First-principles data

PdFeOTe in P4/nmm, tetragonal, at 4.5 GPa / DFT-HSE06 / magnetic moment: 1.1 μB/atom
Ti3Fe2Zn in P4/mmm, tetragonal, at 5 GPa / DFT-r2SCAN / volume: 13 Å³/atom
Ti4RhCu in P4/mmm, tetragonal / WC / density of states within about 0.2 eV of the Fermi level: 0.599 states/eV per atom
In2Al3As3P2 in Imm2, orthorhombic, at 6 GPa / DFT-PBEsol (remark: doubtful) / mean electronic relative permittivity: 9.863 / long-wavelength refractive index (mean over directions): 3.141
Na2AlGaTe4 in I-42m / DFT-PBEsol / hole mass (harmonic mean over directions): 0.461 m_e / shear modulus (Hill average): 9.82 GPa / Young's modulus (Hill average): 26.12 GPa / elastic constant C11: 30.79 GPa / elastic constant C12: 27.16 GPa
SnGe3Se8 in P-4, tetragonal / DFT (LDA) / theoretical band gap: 1.3 eV
ZrZnAl2 in P4/mmm, on the lattice of ZrAuAl2 / DFT-PBEsol (remark: without LO-TO splitting) / highest zone-center phonon: 313 cm-1
Sr2CuZnO4 in P4/mmm, tetragonal, (001) in-plane biaxial strain of +2%, no out-of-plane cell relaxation / DFT-r2SCAN / density of states within about 0.2 eV of the Fermi level: 0.091 states/eV per atom / energy relative to the unstrained cell: 8.674 meV/atom / mean in-plane stress, positive in tension: 4.166 GPa
Zn3SnTe4 in I-42m, tetragonal / DFT-HSE06 / lattice constant a: 6.432 Å / lattice constant c: 12.70 Å / density: 5.214 g/cm³ / mean distance to the nearest neighbour: 2.727 Å
YScAlN3 in P3m1, trigonal, uniaxially strained by +2% along [0001] / GW (G0W0@PBE) / theoretical band gap: 1.1 eV
CuBi2VO6 in C2/m, monoclinic / DFT-r2SCAN (remark: doubtful: a missing or small moment may come from starting with too little spin, or none) / density: 8.398 g/cm³ / mean distance to the nearest neighbour: 1.979 Å / lattice constant a: 9.778 Å / lattice constant b: 5.382 Å / lattice constant c: 5.074 Å / β of the conventional cell: 111.4 ° [expt.: CuBi2VO6 (namibite): density 6.75 g/cm³]
WSi in P4/nmm, +1% uniaxial strain along [100] / r²SCAN+SOC / density of states within about 0.2 eV of the Fermi level: 0.221 states/eV per atom / mean Fermi velocity: 4.576 10⁵ m/s / energy relative to the unstrained cell: 1.257 meV/atom / uniaxial stress, positive in tension: 2.900 GPa
Cu2GeSTe2 in Imm2, orthorhombic / DFT-PBEsol / elastic Debye temperature: 236.2 K
In2OTe2 in I41md / r²SCAN+D3(BJ) / theoretical band gap: 0.8 eV
Ba5SSe4 in Immm / HISS / theoretical band gap: 3.2 eV
PdSb2 in Pnnm, orthorhombic / SCAN+rVV10 / formation energy: -0.4 eV/atom